Computed values

| Formula | Symmetry | Functional | Volume [Å³/atom] |
|---|---|---|---|
| Cs4NaPbNS3 | P-1 | r²SCAN | 37 |
| triclinic TiRuS3 | P-1, #2 | r2SCAN+rVV10 | 17 |